At the Boltzmann transport at a constant relaxation time (r2SCAN's bands fitted to HSE06's, with spin-orbit coupling) level, Ac2BiO2 in Cmce (temperature: 300, bands: hse06, doping: 20) shows a Seebeck coefficient at 300 K and a hole concentration of 10²⁰ cm⁻³ in the constant relaxation time approximation of 179 uV/K, a hole conductivity effective mass m*_c (p = 10²⁰ cm⁻³, T = 300 K) of 0.25 m₀, a Fermi surface complexity factor at 300 K for a hole concentration of 10²⁰ cm⁻³ of 17.7, a p-type PF_max (300 K, τ = 10 fs) of 35.9 μW/(cm K²), a peak thermoelectric power factor (PF) for holes along the most favourable axis at 300 K with a constant relaxation time of 10 fs of 60.4 μW/(cm K²) and a peak σS² along the most favourable axis relative to σS² along the least favourable axis at equal p-type doping (300 K) of 338.4.